DFT results

When H_N in c-BN (neutral, H relaxed off the site) is calculated with HSE06 (remark: from a small supercell, whose images affect the defect strongly; rough, as a distortion around the defect is nearly unstable), the on-site force constant of H (softest direction) is 4.5 eV/Å², the on-site force constant of H (intermediate direction) is 4.5 eV/Å² and the on-site force constant of H (stiffest direction) is 36.7 eV/Å².